DFT results

Q: What does SOGGA give for RuNi4Al5 [P4/mmm]?
A: The theoretical Eg is 0.00 eV.

Q: What does r²SCAN give for FeC2 [Cmmm] (constrained to the FeB2 lattice)?
A: The total magnetic moment per atom is 0.66 μB per atom.

Task: estimate the GGA-PBEsol result for SnPd2Cu [Fm-3m] (remark: without LO-TO splitting).
Answer: highest Γ-point phonon frequency 183 cm-1

Task: estimate the PET-MAD-S 1.6 (machine-learned potential) result for In2AlGaTe4 [C2] (remark: doubtful: it relaxed to a cell whose proportions differ from the given one's by over 8%; without LO-TO splitting).
Answer: highest Γ-point phonon frequency 323 cm-1

Task: estimate the LDA result for rutile VO2 [P42/mnm] (at 10 GPa).
Answer: DOS within ~0.2 eV of EF 0.555 states/eV per atom, spin polarization near the Fermi level 49.64 % and highest spin moment of any atom 0.950 μB

Q: What does HSE06+D3(BJ) give for Mg2Cl3Br [Pmm2]?
A: The average electron effective mass is 0.37 m_0.

Task: estimate the r²SCAN result for V2Ru3Ir3 [P-6m2].
Answer: E_f -0.36 eV/atom

Q: What does r2SCAN+D3(BJ) give for Ga3TeSe2 [Cm] ((001) plane strained biaxially by -1%)?
A: The volume is 26.2 Å³/atom.